silicon (100) surface in the 2×1 reconstruction with one chlorine atom bonded to each dimer atom, surface Cl atom (bonded to Al of the adsorbate; 2.5 Å above the adsorbate-free surface's top heavy atom) beside reacted AlMeCl2 (split into AlCl3 (with Cl from the slab, with no bond to the surface) and CH3 (on Si)), coverage 0.85 per nm²
functional: r²SCAN+rVV10
remark: other products may be lower
Cl(surface)-Al(adsorbate) bond distance: 2.08 Å

bare Ge(100) p(2×2) surface with tilted dimers, Cl atom (in AlCl2; bonded to Al; one of 2 alike) of the adsorbed product of the step AlCl3 → AlCl2* + Cl*, coverage 0.78 per nm²
functional: r²SCAN+rVV10
remark: the product may have lower forms
r(Cl-Al): 2.10 Å
vertical distance above the highest heavy atom of the adsorbate-free surface: 3.3 Å